{"formula": "gas-phase oxidative addition CoCp(CO) + H2O → CoHCp(OH)(CO)", "xc": "ωB97X-D3(BJ)", "activation entropy at 298 K and 1 bar (from separated reactants, triplet path) [J/(mol K)]": -136.1, "zero-point contribution to the activation enthalpy (from separated reactants, triplet path) [kJ/mol]": -6.9}
{"formula": "gas-phase ligand-exchange reaction Hf(CH3O)4 + Si2H6 → HfH(CH3O)3 + CH3OSiH2SiH3", "xc": "ωB97X-D3(BJ)", "activation entropy at 298 K and 1 bar (from separated reactants, singlet path) [J/(mol K)]": -159.7, "zero-point contribution to the activation enthalpy (from separated reactants, singlet path) [kJ/mol]": 9.7}
{"formula": "gas-phase abstraction Ru(dmbd)(CO)3 + OH → Ru(CH3C(CH2)C(CH2)CH2)(CO)3 + H2O", "case": "dmbd: 2,3-dimethylbutadiene", "xc": "ωB97X-D3(BJ)", "activation entropy at 298 K and 1 bar (from separated reactants, doublet path) [J/(mol K)]": -134.1, "zero-point contribution to the activation enthalpy (from separated reactants, doublet path) [kJ/mol]": -5.3}
{"formula": "addition MoO2F2(g) + H2(g) → Mo(OH)2F2(g)", "xc": "ωB97X-D3(BJ)", "activation entropy at 298 K and 1 bar (from separated reactants, singlet path) [J/(mol K)]": -128.0, "zero-point contribution to the activation enthalpy (from separated reactants, singlet path) [kJ/mol]": 9.4}
{"formula": "gas-phase reaction Hf(CH3)2Cp2 + C6H5OH → Hf(OC6H5)(CH3)2Cp + CpH", "case": "second reactant: a molecular model of a phenolic hydroxyl; surface modeled: an oxidised carbon mask, or a resist", "xc": "ωB97X-D3(BJ)", "activation entropy at 298 K and 1 bar (from separated reactants, singlet path) [J/(mol K)]": -184.0, "zero-point contribution to the activation enthalpy (from separated reactants, singlet path) [kJ/mol]": -13.7}
{"formula": "the gas-phase protolysis InF3 + HCOOH → In(HCOO)F2 + HF", "xc": "ωB97X-D3(BJ)", "activation entropy at 298 K and 1 bar (from separated reactants, singlet path) [J/(mol K)]": -156.6, "zero-point contribution to the activation enthalpy (from separated reactants, singlet path) [kJ/mol]": 1.2}
{"formula": "gas-phase ligand-exchange reaction SiH2I2 + Al(CH3)3 → SiH2ICH3 + Al(CH3)2I", "xc": "ωB97X-D3(BJ)", "activation entropy at 298 K and 1 bar (from separated reactants, singlet path) [J/(mol K)]": -189.5, "zero-point contribution to the activation enthalpy (from separated reactants, singlet path) [kJ/mol]": 9.1}
{"formula": "gas-phase ligand-exchange reaction WOCl4 + Al(C2H5)3 → WO(C2H5)Cl3 + Al(C2H5)2Cl", "xc": "ωB97X-D3(BJ)", "activation entropy at 298 K and 1 bar (from separated reactants, singlet path) [J/(mol K)]": -200.2, "zero-point contribution to the activation enthalpy (from separated reactants, singlet path) [kJ/mol]": 7.7}
{"formula": "the gas-phase ligand exchange SiHCl3 + SiH2I2 → SiCl3I + SiH3I", "xc": "ωB97X-D3(BJ)", "activation entropy at 298 K and 1 bar (from separated reactants, singlet path) [J/(mol K)]": -165.3, "zero-point contribution to the activation enthalpy (from separated reactants, singlet path) [kJ/mol]": -0.5}
{"formula": "WF6 + SiHCl3 → W(SiCl3)F5 + HF (silylation, gas phase)", "xc": "ωB97X-D3(BJ)", "activation entropy at 298 K and 1 bar (from separated reactants, singlet path) [J/(mol K)]": -155.0, "zero-point contribution to the activation enthalpy (from separated reactants, singlet path) [kJ/mol]": -3.7}
{"formula": "the gas-phase ligand exchange RhCl(PF3)2 + Zn(C2H5)2 → Rh(C2H5)(PF3)2 + Zn(C2H5)Cl", "xc": "ωB97X-D3(BJ)", "activation entropy at 298 K and 1 bar (from separated reactants, singlet path) [J/(mol K)]": -214.6, "zero-point contribution to the activation enthalpy (from separated reactants, singlet path) [kJ/mol]": 3.2}
{"formula": "gas-phase reaction SiCl(CH3)3 + cyclo[CH2SiH2CH2SiH2] → Si(CH3)3(CH2SiH2CH2SiH2Cl)", "case": "second reactant: a molecular model of a carbosilane ring of two Si; surface modeled: a low-k organosilicate", "xc": "ωB97X-D3(BJ)", "remark": "another of the model's groups binds in the highest saddle, which may lie too low", "activation entropy at 298 K and 1 bar (from separated reactants, singlet path) [J/(mol K)]": -185.9, "zero-point contribution to the activation enthalpy (from separated reactants, singlet path) [kJ/mol]": 9.8}
{"formula": "gas-phase abstraction Ru(cymene)(tmm) + OH → Ru(cyclo[C(CH(CH2)(CH3))CHCHC(CH3)CHCH])(tmm) + H2O", "case": "cymene: p-cymene, tmm: trimethylenemethane", "xc": "ωB97X-D3(BJ)", "activation entropy at 298 K and 1 bar (from separated reactants, doublet path) [J/(mol K)]": -154.5, "zero-point contribution to the activation enthalpy (from separated reactants, doublet path) [kJ/mol]": -2.9}
{"formula": "gas-phase reaction Ni(dmap)2 + H → Ni(CH3N(CH3)CH2C(CH3)O)(dmap) + H2", "case": "dmap: 1-dimethylamino-2-propoxide", "xc": "ωB97X-D3(BJ)", "activation entropy at 298 K and 1 bar (from separated reactants, doublet path) [J/(mol K)]": -85.6, "zero-point contribution to the activation enthalpy (from separated reactants, doublet path) [kJ/mol]": -1.5}
{"formula": "oxidative addition IrCl(CO)2(g) + H2O(g) → IrH(OH)Cl(CO)2(g)", "xc": "ωB97X-D3(BJ)", "activation entropy at 298 K and 1 bar (from separated reactants, singlet path) [J/(mol K)]": -160.2, "zero-point contribution to the activation enthalpy (from separated reactants, singlet path) [kJ/mol]": 0.1}
{"formula": "gas-phase ligand-exchange reaction SiF4 + SiH2Cl2 → SiClF3 + SiH2ClF", "xc": "ωB97X-D3(BJ)", "activation entropy at 298 K and 1 bar (from separated reactants, singlet path) [J/(mol K)]": -154.9, "zero-point contribution to the activation enthalpy (from separated reactants, singlet path) [kJ/mol]": 2.4}
{"formula": "addition MoO2F2(g) + SiH4(g) → MoO(SiH3)(OH)F2(g)", "xc": "ωB97X-D3(BJ)", "activation entropy at 298 K and 1 bar (from separated reactants, singlet path) [J/(mol K)]": -135.4, "zero-point contribution to the activation enthalpy (from separated reactants, singlet path) [kJ/mol]": -0.2}
{"formula": "gas-phase reaction MoOCl4 + SiF(OH)(OSiH3)2 → MoO(OSiF(OSiH3)2)Cl3 + HCl", "case": "second reactant: a molecular model of a silanol beside a fluoride; surface modeled: silica", "xc": "ωB97X-D3(BJ)", "activation entropy at 298 K and 1 bar (from separated reactants, singlet path) [J/(mol K)]": -217.3, "zero-point contribution to the activation enthalpy (from separated reactants, singlet path) [kJ/mol]": -6.6}
{"formula": "gas-phase oxidative addition Ru(C2H5)Cp(CO) + CH3CH2I → Ru(C2H5)2CpI(CO)", "xc": "ωB97X-D3(BJ)", "activation entropy at 298 K and 1 bar (from separated reactants, singlet path) [J/(mol K)]": -184.1, "zero-point contribution to the activation enthalpy (from separated reactants, singlet path) [kJ/mol]": 4.6}
{"formula": "gas-phase reaction WO2Cl2 + HI → WO2ClI + HCl", "xc": "ωB97X-D3(BJ)", "activation entropy at 298 K and 1 bar (from separated reactants, singlet path) [J/(mol K)]": -145.5, "zero-point contribution to the activation enthalpy (from separated reactants, singlet path) [kJ/mol]": -2.0}
{"formula": "gas-phase protolysis Ir(C2H4)2Cp + HI → Ir(C2H4)2I + CpH", "xc": "ωB97X-D3(BJ)", "activation entropy at 298 K and 1 bar (from separated reactants, singlet path) [J/(mol K)]": -158.5, "zero-point contribution to the activation enthalpy (from separated reactants, singlet path) [kJ/mol]": 11.7}
{"formula": "H + Ti(CH3)Cl3 → HCl + Ti(CH3)Cl2 (abstraction, gas phase)", "xc": "ωB97X-D3(BJ)", "activation entropy at 298 K and 1 bar (from separated reactants, doublet path) [J/(mol K)]": -83.4, "zero-point contribution to the activation enthalpy (from separated reactants, doublet path) [kJ/mol]": 6.0}
{"formula": "the gas-phase silylation TiF4 + SiH2Cl2 → Ti(SiHCl2)F3 + HF", "xc": "ωB97X-D3(BJ)", "activation entropy at 298 K and 1 bar (from separated reactants, singlet path) [J/(mol K)]": -143.2, "zero-point contribution to the activation enthalpy (from separated reactants, singlet path) [kJ/mol]": -3.7}
{"formula": "the gas-phase silylation Ir(EtCp)(chd) + SiH4 → Ir(SiH3)(chd) + EtCpH", "case": "EtCpH: 1-ethylcyclopentadiene, chd: 1,3-cyclohexadiene", "xc": "ωB97X-D3(BJ)", "activation entropy at 298 K and 1 bar (from separated reactants, singlet path) [J/(mol K)]": -153.2, "zero-point contribution to the activation enthalpy (from separated reactants, singlet path) [kJ/mol]": 1.8}
{"formula": "gas-phase reaction Rh(CH2CHCH2)3 + HCOOH → Rh(CH2CHCH2)2(HCOO) + CH3CHCH2", "xc": "ωB97X-D3(BJ)", "activation entropy at 298 K and 1 bar (from separated reactants, singlet path) [J/(mol K)]": -174.4, "zero-point contribution to the activation enthalpy (from separated reactants, singlet path) [kJ/mol]": -7.5}
{"formula": "homogeneous gas reaction TaCl5 + CH3 → TaCl4 + CH3Cl (abstraction route)", "xc": "ωB97X-D3(BJ)", "activation entropy at 298 K and 1 bar (from separated reactants, doublet path) [J/(mol K)]": -124.7, "zero-point contribution to the activation enthalpy (from separated reactants, doublet path) [kJ/mol]": 11.3}
{"formula": "gas-phase protolysis Pt(acac)2 + HCl → Pt(acac)Cl + Hacac", "case": "Hacac: acetylacetone (enol), acac: acetylacetonate", "xc": "ωB97X-D3(BJ)", "activation entropy at 298 K and 1 bar (from separated reactants, singlet path) [J/(mol K)]": -132.6, "zero-point contribution to the activation enthalpy (from separated reactants, singlet path) [kJ/mol]": -0.1}
{"formula": "addition MoOCl3(g) + CH3OH(g) → Mo(CH3O)(OH)Cl3(g)", "xc": "ωB97X-D3(BJ)", "activation entropy at 298 K and 1 bar (from separated reactants, doublet path) [J/(mol K)]": -176.3, "zero-point contribution to the activation enthalpy (from separated reactants, doublet path) [kJ/mol]": -5.4}
{"formula": "addition MoO2Cl2(g) + HI(g) → MoO(OH)Cl2I(g)", "xc": "ωB97X-D3(BJ)", "activation entropy at 298 K and 1 bar (from separated reactants, singlet path) [J/(mol K)]": -146.0, "zero-point contribution to the activation enthalpy (from separated reactants, singlet path) [kJ/mol]": 0.1}
{"formula": "HfF4 + Si2H6 → Hf(SiH3)F3 + SiH3F (silylation, gas phase)", "xc": "ωB97X-D3(BJ)", "activation entropy at 298 K and 1 bar (from separated reactants, singlet path) [J/(mol K)]": -152.6, "zero-point contribution to the activation enthalpy (from separated reactants, singlet path) [kJ/mol]": 6.1}
{"formula": "GeCl4 + SiH2Cl2 → GeCl3SiHCl2 + HCl (silylation, gas phase)", "xc": "ωB97X-D3(BJ)", "activation entropy at 298 K and 1 bar (from separated reactants, singlet path) [J/(mol K)]": -148.2, "zero-point contribution to the activation enthalpy (from separated reactants, singlet path) [kJ/mol]": -6.1}
{"formula": "the gas-phase protolysis Rh(MeCp)(chd) + HCl → Rh(chd)Cl + MeCpH", "case": "MeCpH: 1-methylcyclopentadiene, chd: 1,3-cyclohexadiene", "xc": "ωB97X-D3(BJ)", "activation entropy at 298 K and 1 bar (from separated reactants, singlet path) [J/(mol K)]": -148.9, "zero-point contribution to the activation enthalpy (from separated reactants, singlet path) [kJ/mol]": 4.4}